DFT results

When BaLiP (space group P-6m2) (keeping the LiBaAs lattice) is calculated with LDA, the calculated Eg (direct) is 0.557 eV.